Calculated properties

a-HfO2 (6.7 OH/nm²), reaction [C4H9S]* + ZnEt2 → Et* + [C4H9S]ZnEt (ZnEt2 = diethylzinc) at a full inhibitor layer of butanethiol (bound by BuSH + OH* → C4H9S* + H2O; 3.3 per nm²), 1.19 nm² supercell / rev-vdW-DF2//r2SCAN+rVV10 (remark: not checked against measurements; one patch of a glass that a learned potential made) / reaction energy (from the separated reactants to the separated products) 0.96 eV
amorphous Al2O3 with 7.2 F per nm², tricarbonyl(trimethylenemethane)ruthenium adsorbed on a full inhibitor layer of (dimethylamino)trimethylsilane (bound by SiMe3(NMe2) → SiMe3(NMe2)*; 0.9 per nm²), 1.11 nm² cell / transition-state theory on optB88-vdW//r2SCAN+rVV10 (remark: not checked against measurements; one patch of a glass that a learned potential made; the slab has a lower form; with estimated vibrations) / Arrhenius activation energy of molecular desorption (250 °C) 0.97 eV / log10 of the rate constant of molecular desorption in s⁻¹ (150 °C) 6.0 / log10 of the rate constant of molecular desorption in s⁻¹ (250 °C) 8.2 / log10 of the rate constant of molecular desorption in s⁻¹ (350 °C) 9.7
clean (100) surface of TiN, reaction C5H7N2* + H2 → IMe + H* at a full inhibitor layer of 1,3-dimethylimidazol-2-ylidene (bound by IMe → C5H7N2* + ½ H2; 3.4 per nm²), 1.78 nm² surface unit cell, gas-phase pressure of 10 Pa / transition-state theory on rev-vdW-DF2//r2SCAN+rVV10 (remark: r2SCAN+rVV10 missed its lab check on layers' densities and losses; a higher saddle may lie on the way) / log10 of the net rate per site in s⁻¹, ignoring competing reactions (150 °C) -12.1 / log10 of the net rate per site in s⁻¹, ignoring competing reactions (250 °C) -8.1 / log10 of the net rate per site in s⁻¹, ignoring competing reactions (350 °C) -5.5 / log10 of the net rate per site in s⁻¹, ignoring competing reactions (450 °C) -4.0
(0001)-oriented Ru with a (2×2) superstructure of hcp-bound O (one O per four surface Ru atoms), reaction Hf(OtBu)4 → Hf(OtBu)3* + OtBu* (Hf(OtBu)4 = tetrakis(tert-butoxo)hafnium), 1.76 nm² supercell / optB88-vdW//r2SCAN+rVV10 (remark: r2SCAN+rVV10 missed its lab check on barriers; the saddle covers only part of the step; the saddle may be that of another motion) / transition-state energy (relative to the separated reactants) -1.49 eV